Computed values

HSE06 run on calcium yttrium oxide (CaY2O4) [Pnma, no. 62], (100) face, terminated by half a layer of Ca, with O, O, Y, YO, O, O, YO, Y, O, O, 2 Ca and O beneath, from the bulk band edges finished: electron affinity = -0.03 eV
r2SCAN run on zircon-type ScAsO4 [I41/amd], (110) surface, ending in 2 O over ScAs, from the bulk band edges finished: electron affinity = 3.85 eV
HSE06 run on Cu2Al2SeS3 (001) surface [C2, no. 5], Cu-terminated, with Se beneath, from the bulk band edges finished: electron affinity = 3.14 eV
r2SCAN run on Sn5O2(PO4)2 (001) surface [P-1, no. 2], O-terminated, with O and P beneath, from the bulk band edges finished: electron affinity = 2.77 eV
r2SCAN run on scheelite-type lithium scandium tetrafluoride (112) surface, F-terminated, with F and F beneath, from the bulk band edges finished: electron affinity = 2.61 eV
HSE06 run on copper titanium oxide (Cu2Ti3O8) [C2/m, no. 12], (111) face, O-terminated, with CuTiO2 beneath, from the bulk band edges finished: electron affinity = 4.51 eV
HSE06 run on Bi2InCrO6 [P21/c], (001) surface, ending in BiO over O, from the bulk band edges finished: electron affinity = 2.15 eV
r2SCAN+U run on manganese chromium fluoride (MnCrF4) [P21/c, no. 14], (001) face, F-terminated, with F and MnCr beneath, from the bulk band edges finished: electron affinity = 2.77 eV
r2SCAN+rVV10 run on SbSe2 (001) surface [C2/m, no. 12], Se-terminated, with Sb beneath, from the bulk band edges finished: electron affinity = 4.05 eV
r2SCAN+rVV10 run on Ba4Si2Te5Se3 [P1], (100) surface, ending in half a plane of Se over Ba2SiTe2, from the bulk band edges finished: electron affinity = 3.58 eV
HSE06 run on gadolinium zinc aluminum sulfide (Gd3ZnAlS7) [P63, no. 173], (10-10) face, terminated by half a layer of Zn, with S beneath, from the bulk band edges finished: electron affinity = 3.18 eV
r2SCAN+rVV10 run on KCdCl3 (potassium cadmium trichloride) [Pnma, no. 62], (001) face, Cl-terminated, with K beneath, from the bulk band edges finished: electron affinity = 2.88 eV
r2SCAN+U run on FeAlF6 [R-3], (01-12) surface, ending in F over 2 F, from the bulk band edges finished: electron affinity = 7.47 eV
HSE06 run on calcium magnesium gallium nitride (CaMg2Ga2N4) [Cm, no. 8], (010) face, CaMg2Ga2N4-terminated, with CaMg2Ga2N4 beneath, from the bulk band edges finished: electron affinity = 2.32 eV
r2SCAN run on barium lanthanum ruthenium oxide (Ba2LaRuO6) [C2/m, no. 12], (001) face, terminated by half a layer of La, with O beneath, from the bulk band edges finished: electron affinity = 1.34 eV
r2SCAN+rVV10 run on strontium magnesium arsenide (SrMg2As2) [P-3m1, no. 164], (10-12) face, terminated by half a layer of Sr, with Mg beneath, from the bulk band edges finished: electron affinity = 1.82 eV